Simulation summary

DFT-r2SCAN gives LaPd5Ga7 in Imm2, #44 a distance between nearest gallium atoms of 2.49 Å, a minimum Pd–Ga interatomic distance of 2.52 Å and a minimum La–Ga interatomic distance of 3.03 Å.

DFT-r2SCAN gives Mg2Co5CuB2 in Pbam, #55 a minimum Co–B interatomic distance of 2.02 Å, a minimum Co–Cu interatomic distance of 2.48 Å and a minimum Mg–B interatomic distance of 2.51 Å.

DFT-r2SCAN gives Sr5In3 in P63/mcm, #193 a minimum Sr–In interatomic distance of 3.46 Å and a distance between nearest strontium atoms of 3.51 Å.

DFT-r2SCAN predicts that Nd2Fe17N3 in R-3m, #166 has a minimum Fe–N interatomic distance of 1.91 Å, a distance between nearest iron atoms of 2.39 Å and a minimum Nd–N interatomic distance of 2.54 Å.

DFT-r2SCAN gives Ni2RhAl3 in P4/mmm a minimum Ni–Al interatomic distance of 2.49 Å and a minimum Rh–Al interatomic distance of 2.57 Å.

DFT-r2SCAN predicts that ZrMnGe in Pnma has a minimum Mn–Ge interatomic distance of 2.53 Å and a minimum Zr–Ge interatomic distance of 2.79 Å.

DFT-r2SCAN gives PdPtSn4 in P4/mmm, #123 a minimum Pd–Sn interatomic distance of 2.80 Å and a minimum Pt–Sn interatomic distance of 2.81 Å.

DFT-r2SCAN predicts that Sc4In3Ga in P4/mmm has a minimum Sc–Ga interatomic distance of 2.93 Å and a minimum Sc–In interatomic distance of 3.13 Å.